DFT results

Q: What does DFT-LDA give for Ga₃InAl₂As₆ (Cm) (remark: doubtful: it includes the strain energy of another functional's geometry)?
A: The formation energy referenced to the R3m phases of InGaAs₂ and AlGaAs₂ is -2.395 meV per atom.